Simulation summary

Calculations on Ca on Ga's site next to a vacancy of Ga in wurtzite GaN (P63mc) (net spin 2 μB at charge +2 and 1 μB at charge +1) with hybrid DFT (HSE06) (remark: the same atoms are lower as another defect; such barriers missed their lab check, and real ones can be far lower) yield a classical hole trapping barrier from configuration-coordinate potential energy curves, defect charge +1 before capture of 0.03 eV and an Eb (Marcus), hole capture, q = +1 of 0.02 eV.
Calculations on Si-O bond breaking by HF(aq) in SiO2 modeled as a Si(OH)2F-OSiH3 cluster (2 additional explicit H₂O, etchant at 1 mol L⁻¹, associative reaction path) with ωB97M-V/SMD//B3LYP-D4 (remark: this method missed its lab check) yield an in vacuo electronic energy contribution to the free energy of activation at 25 °C of -27.7 kJ/mol, a continuum solvation term of the activation Gibbs energy ΔG‡ at 25 °C of 9.7 kJ/mol, a zero-point component ΔE_ZPE of the Gibbs activation energy at 25 °C of 9.3 kJ/mol, a thermal enthalpy term in the activation free energy at 25 °C of -4.6 kJ/mol and an entropy correction (-TΔS) to the Gibbs activation energy at 25 °C of 59.4 kJ/mol.
With r2SCAN ΔSCF on r2SCAN+rVV10 geometries, we obtain for a C atom (in C12H30N4W; bonded to N and 3 C; C-N 1.44 Å, C-C 1.53 to 1.54 Å) of reacted W(NtBu)2(NMe2)2 (turned into C12H31N4OW (with OH from the slab, on Hf and O)) on monoclinic HfO2(-111) hydroxylated to 2.3 bridged and 2.3 terminal OH groups/nm² (0.57 nm⁻² coverage) (remark: not checked against measurements; other products may be lower) a core-level C 1s binding-energy shift (relative to C bonded to N and 3 C in gaseous W(NtBu)2(NMe2)2) of 0.34 eV, an initial-state part of the C 1s shift (relative to C bonded to N and 3 C in gaseous W(NtBu)2(NMe2)2) of 1.10 eV and a final-state (screening) part of the C 1s shift (relative to C bonded to N and 3 C in gaseous W(NtBu)2(NMe2)2) of -0.76 eV.
With r2SCAN + Landauer transport, we obtain for Ru solute at the bcc Mo Σ3 (110) twist boundary (replacing Mo, 4.75 solute atoms per nm²) (remark: this method missed its lab check on pure metals' clean boundaries; may not be converged) an increase in resistance-area product over the clean boundary of 0.004 fΩ m², an AR of 0.763 fΩ m², a ⟨R⟩, average electron reflection probability of 46.9 % and a conductance per area from the Landauer formula of 0.6145 ×10¹⁵ S/m².
With DFT (PBEsol), we obtain for the band of the bend of OH bonded to Si (mixed with the Si-O stretch of OH bonded to Si; motion of the slab's own bonds; the 2nd highest in wavenumber of 3 such; one mode per cell) at the reacting site before the step Hf-O-H* + TiCl4 → Hf-O-TiCl3* + HCl (earlier: HfCl4 binds at O-H and loses Cl as HCl, then H2O replaces the grafted group's Cl with OH, releasing HCl (three times)) on α-cristobalite SiO2(101) with 4.9 single silanols per nm² (1.6 nm² cell) (remark: such values missed their lab check in r2SCAN+rVV10) a harm. freq. of 991 1/cm.
With LAK on r2SCAN geometries, we obtain for a Zn atom (bonded to 4 O; 2.64 Å from the defect) at an O vacancy holding one H (charge -1; as H on metal; the missing O was bonded to 3 In and 1 Zn; nearest metals In at 2.0 Å, In at 2.1 Å, Zn at 2.4 Å, Zn at 3.2 Å and Zn at 3.2 Å) in non-crystalline In–Ga–Zn oxide with [In]:[Ga]:[Zn] = 2:1:3 (remark: such values missed their lab check; a learned potential made the glass; it may ionize in a larger cell; metals trap two of the electrons, and in HSE06 such forms are almost never as stable as charge +1; includes a lasting rearrangement of the glass) a nuclear quadrupole coupling constant C_Q of ⁶⁷Zn of 19.7 MHz.
Calculations on SiBr3N(CH3)2 adsorbed on Si/Ti-terminated C54-TiSi2(131) (axes a < b < c) with rev-vdW-DF2 (remark: this method missed its lab check on binding energies; some starts fell apart, so it may be short-lived) yield a harmonic free energy of adsorption at 10 Pa and 200 °C of 0.04 eV, a harmonic free energy of adsorption at 10 Pa and 300 °C of 0.32 eV and a harmonic free energy of adsorption at 10 Pa and 400 °C of 0.60 eV.
With DFT (r2SCAN), we obtain for a boron–magnesium defect pair (B(C)–Mg(Si)) in 4H-SiC (quasi-cubic (k) C and Si sites, total magnetic moment 0 μ_B for q = -1 and 1 μ_B for q = -2, metastable configuration for q = -1) (remark: such values missed their lab check) a 0 K emission peak width (FWHM) for capture of a CBM electron by the -1 charge state of 0.41 eV and a PL FWHM (0 K, hole capture, initial charge -2) of 0.37 eV.
Calculations on IrF6 adsorbed on silicon-terminated IrSi(011) (lattice axes b < a < c) with a precoverage of 19.1 Ir per nm² (cell cross-section 1.57 nm^2) with rev-vdW-DF2 (remark: this method missed its lab check on clean surfaces; it may split as it lands; it binds differently on the clean surface) yield an adsorption energy relative to that on the clean surface (positive = destabilized) of 1.94 eV.
With r2SCAN+rVV10 on rescaled rev-vdW-DF2 geometries, we obtain for Sc occupying a single Si vacancy 3.1 Å below the δ-Ni2Si(100) surface with Ni termination (c > a > b cell setting) (remark: the same calculation in rev-vdW-DF2 missed its lab check on pure metals; run without spin, though it may be magnetic; metastable, as a structure with a displaced host atom lies lower) a segregation energy E_seg with respect to the same type of site at a depth of 3.5 Å (negative if this site is favoured) of -0.04 eV.
Calculations on cadmium at the aluminum position in alpha-Al2O3 (R-3c, No. 167) (charge +1, spin 1, about C3 symmetry, nucleus: Al with 6 O at 1.85 to 1.98 Å, 1.88 Å from the atom with the most spin, mean of 3 alike) with DD-PBE0 on HSE06 geometries (remark: the isotropic part lacks core polarization) yield an isotropic ²⁷Al HFCC of -4.82 MHz and a ²⁷Al anisotropic hyperfine constant b (A∥ = a + 2b) of 0.56 MHz.
With r2SCAN ΔSCF on r2SCAN+rVV10 geometries, we obtain for an N atom (in C8H21N2Si; bonded to 2 C and Si) of reacted SiH2(NEt2)2 (split into C8H21N2Si (on N and Si) and H (on Si)) on pristine β-Si3N4(0001) (0.67 nm⁻² coverage) (remark: not checked against measurements; the surface is metastable, as it has a lower form; other products may be lower) a core-level N 1s binding-energy shift relative to N bonded to 2 C and Si in gaseous SiH2(NEt2)2 of 1.06 eV, an initial-state part of the N 1s shift (relative to N bonded to 2 C and Si in gaseous SiH2(NEt2)2) of 2.28 eV and a final-state (screening) part of the N 1s shift (relative to N bonded to 2 C and Si in gaseous SiH2(NEt2)2) of -1.22 eV.
Calculations on vanadium at the titanium position in tetragonal SrTiO3 (charge -1, spin 1, about C1 symmetry, nucleus: O with 1 Ti at 1.85 Å, 1 V at 2.02 Å and 3 Sr at 2.64 to 2.76 Å, 2.02 Å from the atom with the most spin) with r2SCAN on HSE06 geometries (remark: some of the distortion may be the host's own; in a test radical the isotropic part was over 25% off the all-electron value) yield an isotropic ¹⁷O HFCC of 1.39 MHz and an anisotropic part b of the ¹⁷O hyperfine interaction (A∥ = a_iso + 2b) of 0.26 MHz.
With DFT (r2SCAN), we obtain for an O atom (bonded to 2 In and 1 Ga; 3.14 Å from the defect) at an O vacancy with one H 3.7 Å away (charge -1; as H on metal; the missing O was bonded to 1 In, 1 Ga and 2 Zn; the metals nearest to the vacant site are Zn at 1.6 Å, In at 2.0 Å, In at 2.2 Å, Zn at 2.3 Å and Ga at 3.0 Å) in non-crystalline In–Ga–Zn oxide with [In]:[Ga]:[Zn] = 4:2:3 (remark: not checked against measurements; a learned potential made the glass; it may ionize in a larger cell; metals trap two of the electrons, and in HSE06 such forms are almost never as stable as charge +1; without the cell's charged background, about 0.2 eV higher per unit of positive charge; with the core hole its sign may differ) an O 1s BE shift (initial state only) vs. mean O BE of the defect-free film of -0.27 eV and an initial-state contribution to the O 1s binding energy shift, referenced to the same atom with no defect present of 0.10 eV.
With DFT (r2SCAN), we obtain for AlAs (F-43m, No. 216) (pulled along [111] under a steady isostatic pressure of 4 GPa, otherwise free to deform, stress and strain zeroed after pressurization) a Cauchy stress at 15% tensile strain of 18.4 GPa, a Cauchy stress at 17.5% tensile strain of 19.6 GPa, a Cauchy stress at 20% tensile strain of 19.9 GPa and a Cauchy stress at 22.5% tensile strain of 19.4 GPa.
Calculations on the band of the Ga-O stretch of O bonded to Ga and Si (one mode per cell) at the reacting site before the step O-SiH2(NHtBu)* + H2O → O-SiH2(OH)* + tBuNH2 (earlier: SiH2(NHtBu)2 binds at O-H and loses NHtBu as tBuNH2) on amorphous InGaZnO4 with 6.9 OH per nm² (1.2 nm² cell) with rev-vdW-DF2 (remark: not checked against measurements; one small patch, and a learned potential made the glass) yield an out-of-plane IR intensity per cell of 1.6 km/mol.
With r2SCAN ΔSCF on HSE06 geometries, we obtain for an O atom (bonded to 2 Si at 1.61 to 1.62 Å with an angle of 138°; 3.1 Å from the defect's centre; 2.3 Å into the amorphous SiO2 from the interface) at an O vacancy with added F (charge +1; 0.5 Å into the amorphous SiO2 from the interface) in a stack of a-SiO2/a-InGaZnO4 stack (model 2) (remark: atoms' shifts narrowly missed their lab check; one small model of the interface; includes a wider rearrangement of the stack) an O 1s binding energy shift with respect to the same atom without the defect of -0.42 eV.
With r2SCAN+rVV10, we obtain for substitutional Al on an Si site at the coincidence interface between Pnma NiSi(010) and bilayer graphene (lowest-energy site, 1.13 nm² per solute atom, 4:21 surface-cell supercell match, 12.6° in-plane twist, strain of 2.4% and 1% applied to graphene) (remark: an idealized interface, with no sites tried inside the graphene) a closest Al-Ni separation at the solute atom of 2.44 Å, a closest Al-Si separation at the solute atom of 2.55 Å, a closest Al-C separation at the solute atom of 3.31 Å, a Bader charge of the Al solute of 1.59 e and a Voronoi atomic volume of segregated Al of 17.9 Å^3.
With DFT-LDA, we obtain for a neutral 180° domain wall in SnS-type monolayer SnGeSe2 with Ge and Se on top and Sn and Se at the bottom (started on a row with an upper metal, two walls per 6 cells) (remark: not checked against measurements; the wall may be at a saddle, and functionals differ widely) a domain wall energy (negative if stripe domains are favored) of 25.89 meV/Å and a peak polar displacement between the walls normalised to that of the uniformly polarised layer of 0.84.
With DFT (r2SCAN), we obtain for Li on La's site in hexagonal La2O3 (P-3m1) (remark: this charge state isn't settled) a Bader charge of the Li atom in charge state +1 of 0.90 e.
Calculations on an In atom (bonded to 5 O; to 6 O without the defect; 3.60 Å from the defect) at an O vacancy holding two H (charge 0; as two H on metals; the missing O was bonded to 4 In; nearest metals In at 2.2 Å, In at 2.2 Å, In at 2.2 Å, In at 2.4 Å and In at 3.7 Å) in amorphous In-Ga mixed oxide with a molar In-to-Ga ratio of 3:1 with HSE06 on r2SCAN geometries (remark: such values missed their lab check, which had only other elements; a learned potential made the glass; the sign means little, as η is near 1) yield a ¹¹⁵In NQCC (C_Q) of 281 MHz.
Calculations on the band of the skeletal bend at C bonded to three C and Hf (mixed with the motion of the slab's own bonds; the lower in wavenumber of 2 such; 2 modes per cell) at the reacting site after the step Si-H* + Hf(MeCp)2Me(OMe) → Si-Hf(MeCp)2(OMe)* + CH4 on hydrogen-terminated silicon (100)-(2×1) with one hydrogen atom at each end of every dimer (supercell cross-section 1.2 nm²) with DFT (PBEsol) (remark: not checked against measurements; the product may have lower forms; less sure, as it couples to atoms that were held) yield an out-of-plane IR intensity per cell of 0.2 km/mol.
Calculations on the recoil ejection of H from the surface of surface obtained by adding 1.6 HF units per nm² to clean Ge(100) with p(2×2) dimer buckling (PKA: H with 1 H–Ge bond to the surface, depth from topmost atom: 0.15 Å, E_PKA = 3.278 eV, direction: outward normal, cell: 1.28 nm², temperature: 0 K, one trajectory) with r2SCAN molecular dynamics yield an out-of-plane kinetic energy of the hydrogen atom at 2.28 fs of 2.24 eV, an out-of-plane kinetic energy of the hydrogen atom at 5.35 fs of 0.94 eV, an out-of-plane kinetic energy of the hydrogen atom at 9.99 fs of 0.42 eV and an out-of-plane kinetic energy of the hydrogen atom at 16.62 fs of 0.21 eV.
With r2SCAN+rVV10, we obtain for initially clean Au(100) after adsorption of 17.8 Cl atoms per nm² (1.34 nm^2 surface supercell) (remark: a lower structure may exist; a rebuilt layer, which a real surface needn't reach; from a provisional projection) an average ICOHP of the intact Au–Au back bonds before surface modification, for a lifted surface Au that binds 4 added Cl of -0.83 eV and a post-modification mean ICOHP of intact back-bonds to Au, for lifted surface Au bonded to 4 added Cl of -0.14 eV.